Calculated properties

Formula	System	Theory	Distance from the Pt atom to its nearest neighbour, S (charge 0) [Å]	Displacement of the Pt atom from the lattice site (charge 0) [Å]	Distance from the Pt atom to its nearest neighbour, S (charge -1) [Å]	Displacement of the Pt atom from the lattice site (charge -1) [Å]
zinc-blende CdS	cadmium-site platinum (PtCd)	r²SCAN	2.38	0.27	2.31	0.85